First-principles data

[hybrid DFT (HSE06)] calcium iridium silicide CaIr4Si2 (P4_2/mnm), neutral Ir vacancy (V_Ir), 28 atoms/cell: N(E) within ~0.4 eV of E_F = 0.377 states/eV per atom